* vacuum-separated Hf0.5Zr0.5O2 (011) slab containing 8 cation planes and constructed from the antipolar orthorhombic structure (space group Pbca), indexing cell: 10.0 × 5.2 × 5.1 Å, cation order: alternating Hf/Zr planes, H2O coverage: 6 per 73 Å² cell on each face: r2SCAN+rVV10 (remark: not checked against measurements; some molecules are loosely bound and turn easily; sensitive to the arrangement of H; the k-mesh can miss a band edge) IE (higher-E_vac face) 6.10 eV, ionization potential (IP) at the face with the lower vacuum level 5.98 eV, EEA on the high-vacuum-level side of the film 1.67 eV, electron affinity of the surface with the lower vacuum level 1.55 eV, computed VBM–CBM gap (counting any surface states) 4.4 eV